{"compound": "fifth intermediate in the aqueous cleavage of the Ge-O bond of Ge(OH)F2-OGe(OH)3 (a cluster model of GeO2) by HF2⁻", "system": "3 further explicit waters, etchant at 1 mol/L, associative path; at this point: adduct", "method": "B3LYP-D4/C-PCM", "Ge–O_LG distance (LG: leaving group) [Å]": 2.007}
{"compound": "gas-phase proton-transfer reaction GeH4 + CH3CH2OH → GeH3OCH2CH3 + H2", "method": "ωB97X-D3(BJ)", "newly formed Ge–O bond distance in product 1 [Å]": 1.78, "Mayer bond order of the first product's new germanium–oxygen bond": 0.99, "net atomic charge of Ge in the first product by Hirshfeld partitioning [e]": 0.37, "r(H-H) for the newly formed bond in product 2 [Å]": 0.76, "Mayer bond order of the newly formed hydrogen–hydrogen bond in the second product": 1.00}
{"compound": "intermediate IM2 in the attack of H3PO4 on Ge(OH)3-OGe(OH)3 (a molecular model of GeO2) leading to Ge–O cleavage in water", "system": "6 further explicit waters, etchant at 1 mol/L, associative path; at this point: adduct", "method": "B3LYP-D4/C-PCM", "Ge–O_LG distance (LG: leaving group) [Å]": 2.029}